Simulation summary

Formula, Case, Theory, Remark, Band position (harmonic approximation) [cm-1]
α-cristobalite SiO2(101) with 4.9 single silanols per nm², "band of the antisymmetric Hf-Cl stretch of Cl bonded to Hf (one mode per cell) at the reacting site after the step Mg-O-H* + HfCl4 → Mg-O-HfCl3* + HCl (earlier: MgCp2 binds at O-H and loses Cp as CpH, then H2O replaces the grafted group's Cp with OH, releasing CpH), 1.6 nm² cell", rev-vdW-DF2, "such values missed their lab check in r2SCAN+rVV10; the product may have lower forms; less sure, as it couples to atoms that were held", 375